An S atom (in C6H13S; bonded to C, and to Zr of the surface; accepting an H bond from O) of reacted HexSH (split into C6H13S (on Zr) and H (on O)) on surface-hydroxylated m-ZrO2(-111) (4.5 OH_br/nm²) (coverage = 0.75/nm2) was studied in r²SCAN on r²SCAN+rVV10 geometries (remark: other products may be lower), where its Bader charge of S (ground state) equals -0.61 e, its Bader charge of S (with the core hole, counting its charge) equals -0.34 e and its adsorbate's gain of Bader electrons with the core hole (which overstates the charge transfer) equals 0.30.
An S atom (bonded to 2 O) of intact adsorbed SO2 on bare Si(100), with buckled dimers (p(2×2)) (coverage 0.85 per nm²) was studied in r²SCAN on r²SCAN+rVV10 geometries (remark: less sure, as electrons probably drifted into a level that the hole pulls down), where its Bader charge of S (with the core hole, counting its charge) equals 0.95 e and its adsorbate's gain of Bader electrons with the core hole (which overstates the charge transfer) equals 0.41.
Within r2SCAN meta-GGA, a nearest-neighbor O_i–S_O pair in low quartz (SiO2) (charge 0, atom: S with 1 O at 1.69 Å and 1 Si at 2.07 Å, part of the defect) is found to have a Bader charge of S (ground state) of -0.18 e.
Within r²SCAN on r²SCAN+rVV10 geometries, an S atom (bonded to 3 Ru of the surface) of reacted COS (split into CO (on Ru) and S (on Ru)) on O-precovered Ru(0001) (0.25 ML, hcp sites, 2×2) (coverage = 0.99/nm2) (remark: other products may be lower) is found to have a Bader charge of S (ground state) of -0.34 e, a Bader charge of S (with the core hole, counting its charge) of -0.35 e and an adsorbate's gain of Bader electrons with the core hole (which overstates the charge transfer) of 1.02.
Within r2SCAN meta-GGA, the point defect H_i in molybdenite (MoS2) (P63/mmc) (2H polytype, experimental lattice constants, charge state +1) is found to have a Bader charge of S (one atom 1.4 Å from the defect's centre) of -0.50 e, a Bader charge of S (mean over 3 atoms 2.6 Å from the defect's centre) of -0.66 e, a Bader charge of Mo (mean over 4 atoms 3.4 Å from the defect's centre) of 1.23 e, a Bader charge of S (mean over 6 atoms 3.4 Å from the defect's centre) of -0.62 e, a Bader charge of S (one atom 4.1 Å from the defect's centre) of -0.62 e and a Bader charge of S (one atom 4.3 Å from the defect's centre) of -0.61 e.
Within r²SCAN on r²SCAN+rVV10 geometries, an S atom (bonded to H and C, and to 2 Mo of the surface) of intact adsorbed PhSH on bare Mo(110) (coverage 0.89 per nm²) (remark: at best metastable, as a reacted form is lower) is found to have a Bader charge of S (ground state) of -0.20 e, a Bader charge of S (with the core hole, counting its charge) of -0.36 e and an adsorbate's gain of Bader electrons with the core hole (which overstates the charge transfer) of 0.85.
A nearest-neighbor V_S–V_S pair in 2H-WS2 (P63/mmc) (2H polytype, at the measured lattice, charge 0, atom: S with 3 W at 2.39 to 2.44 Å, 3.0 Å from the defect) was studied in r2SCAN meta-GGA (remark: the vacancy's electrons may be shared out unevenly), where its Bader charge of S (ground state) equals -0.68 e and its change in the Bader charge of S (from the perfect crystal) equals 0.00 e.
An S atom (in ClOS; bonded to O and Cl, and to O of the surface) of reacted SOCl2 (split into ClOS (on Hf and O) and Cl (on Hf)) on hydroxylated monoclinic HfO2(-111) surface (2.3 terminal OH/nm², 2.3 bridging OH/nm²) (coverage = 0.76/nm2) was studied in r²SCAN on r²SCAN+rVV10 geometries (remark: other products may be lower; less sure, as electrons probably drifted into a level that the hole pulls down), where its Bader charge of S (with the core hole, counting its charge) equals 1.86 e and its adsorbate's gain of Bader electrons with the core hole (which overstates the charge transfer) equals 0.78.